Computed values

1. neon–cadmium neutral-atom pair in isolation, lowest state found, φ defined by V(r) = (Z_1Z_2e²/4πε_0r)φ(r): scalar-relativistic r2SCAN (remark: not checked against measurements) Coulomb screening function at an internuclear distance of 0.2 Å 0.256, Coulomb screening function at an internuclear distance of 0.25 Å 0.197, Coulomb screening function at an internuclear distance of 0.3 Å 0.155, Coulomb screening function at an internuclear distance of 0.35 Å 0.126, Coulomb screening function at an internuclear distance of 0.4 Å 0.103, Coulomb screening function at an internuclear distance of 0.45 Å 0.0847
2. cadmium–lanthanum neutral-atom pair in isolation, lowest state found, φ defined by V(r) = (Z_1Z_2e²/4πε_0r)φ(r): scalar-relativistic r2SCAN (remark: not checked against measurements; r2SCAN's free La atom has a configuration that isn't the lowest in CCSD(T)) Coulomb screening function at an internuclear distance of 3 Å -3.41e-05
3. zinc–tin neutral-atom pair in isolation, lowest state found, φ defined by V(r) = (Z_1Z_2e²/4πε_0r)φ(r): scalar-relativistic r2SCAN (remark: not checked against measurements) Coulomb screening function at an internuclear distance of 2.2 Å -2.83e-05, Coulomb screening function at an internuclear distance of 2.4 Å -8.42e-05
4. phosphorus–chlorine neutral-atom pair in isolation, lowest state found, φ defined by V(r) = (Z_1Z_2e²/4πε_0r)φ(r): scalar-relativistic r2SCAN (remark: not checked against measurements) Coulomb screening function at an internuclear distance of 0.45 Å 0.107, Coulomb screening function at an internuclear distance of 0.5 Å 0.0879, Coulomb screening function at an internuclear distance of 0.6 Å 0.0622, Coulomb screening function at an internuclear distance of 0.7 Å 0.0463, Coulomb screening function at an internuclear distance of 0.8 Å 0.0356, Coulomb screening function at an internuclear distance of 0.9 Å 0.0271
5. antimony–barium neutral-atom pair in isolation, lowest state found, φ defined by V(r) = (Z_1Z_2e²/4πε_0r)φ(r): scalar-relativistic r2SCAN (remark: not checked against measurements) Coulomb screening function at an internuclear distance of 1.4 Å 0.00251, Coulomb screening function at an internuclear distance of 1.5 Å 0.00189, Coulomb screening function at an internuclear distance of 1.6 Å 0.00141, Coulomb screening function at an internuclear distance of 1.8 Å 0.000749, Coulomb screening function at an internuclear distance of 2 Å 0.000358, Coulomb screening function at an internuclear distance of 2.2 Å 0.000121
6. nitrogen–argon neutral-atom pair in isolation, lowest state found, φ defined by V(r) = (Z_1Z_2e²/4πε_0r)φ(r): scalar-relativistic r2SCAN (remark: not checked against measurements) Coulomb screening function at an internuclear distance of 0.35 Å 0.166, Coulomb screening function at an internuclear distance of 0.4 Å 0.137, Coulomb screening function at an internuclear distance of 0.45 Å 0.115, Coulomb screening function at an internuclear distance of 0.5 Å 0.0984, Coulomb screening function at an internuclear distance of 0.6 Å 0.0727, Coulomb screening function at an internuclear distance of 0.7 Å 0.0500
7. pair of neutral Tl atoms in vacuum, lowest state found, φ defined by V(r) = (Z_1Z_2e²/4πε_0r)φ(r): scalar-relativistic r2SCAN (remark: not checked against measurements) Coulomb screening function at an internuclear distance of 0.45 Å 0.0403, Coulomb screening function at an internuclear distance of 0.5 Å 0.0313, Coulomb screening function at an internuclear distance of 0.6 Å 0.0200, Coulomb screening function at an internuclear distance of 0.7 Å 0.0134, Coulomb screening function at an internuclear distance of 0.8 Å 0.00908, Coulomb screening function at an internuclear distance of 0.9 Å 0.00628
8. oxygen–iron neutral-atom pair in isolation, lowest state found, φ defined by V(r) = (Z_1Z_2e²/4πε_0r)φ(r): scalar-relativistic r2SCAN (remark: not checked against measurements) Coulomb screening function at an internuclear distance of 0.125 Å 0.423, Coulomb screening function at an internuclear distance of 0.15 Å 0.368, Coulomb screening function at an internuclear distance of 0.2 Å 0.279, Coulomb screening function at an internuclear distance of 0.25 Å 0.215, Coulomb screening function at an internuclear distance of 0.3 Å 0.171, Coulomb screening function at an internuclear distance of 0.35 Å 0.139
9. scandium–zinc neutral-atom pair in isolation, lowest state found, φ defined by V(r) = (Z_1Z_2e²/4πε_0r)φ(r): scalar-relativistic r2SCAN (remark: not checked against measurements) Coulomb screening function at an internuclear distance of 0.5 Å 0.0624, Coulomb screening function at an internuclear distance of 0.6 Å 0.0394, Coulomb screening function at an internuclear distance of 0.7 Å 0.0262, Coulomb screening function at an internuclear distance of 0.8 Å 0.0183, Coulomb screening function at an internuclear distance of 0.9 Å 0.0131, Coulomb screening function at an internuclear distance of 1 Å 0.00944
10. an isolated pair of neutral Si and As atoms, lowest electronic state found, the interaction energy over the bare nuclei's repulsion: scalar-relativistic r2SCAN (remark: not checked against measurements) Coulomb screening function at an internuclear distance of 0.5 Å 0.0698, Coulomb screening function at an internuclear distance of 0.6 Å 0.0479, Coulomb screening function at an internuclear distance of 0.7 Å 0.0319, Coulomb screening function at an internuclear distance of 0.8 Å 0.0218, Coulomb screening function at an internuclear distance of 0.9 Å 0.0154, Coulomb screening function at an internuclear distance of 1 Å 0.0112
11. oxygen–xenon neutral-atom pair in isolation, lowest state found, φ defined by V(r) = (Z_1Z_2e²/4πε_0r)φ(r): scalar-relativistic r2SCAN (remark: not checked against measurements) Coulomb screening function at an internuclear distance of 1.1 Å 0.00766, Coulomb screening function at an internuclear distance of 1.2 Å 0.00486, Coulomb screening function at an internuclear distance of 1.3 Å 0.00299, Coulomb screening function at an internuclear distance of 1.4 Å 0.00177, Coulomb screening function at an internuclear distance of 1.5 Å 0.000991, Coulomb screening function at an internuclear distance of 1.6 Å 0.000522
12. nitrogen–thallium neutral-atom pair in isolation, lowest state found, φ defined by V(r) = (Z_1Z_2e²/4πε_0r)φ(r): scalar-relativistic r2SCAN (remark: not checked against measurements) Coulomb screening function at an internuclear distance of 0.5 Å 0.0553, Coulomb screening function at an internuclear distance of 0.6 Å 0.0369, Coulomb screening function at an internuclear distance of 0.7 Å 0.0248